Computed values

C10H8N2S in No. 2, under 1.5 GPa by r²SCAN+D3(BJ) => distance from H to its farthest first-shell neighbor 1.087 Å, volume change -8.737 %
Y4Ag2ZnGa in R-3m by PET-OMat-S (machine-learned potential) => c44 24.83 GPa, Poisson's ratio νH in the Hill approximation 0.307, aggregate compressional wave velocity VP 4.005 km s⁻¹, S-wave velocity of the polycrystalline material 2.112 km s⁻¹, elastic Debye temperature θD 244.8 K